Computed values

wurtzite CdS (P63mc) by vdW-DF-cx → lowest ω_opt(Γ) (< 0 if imaginary) 29.44 cm^-1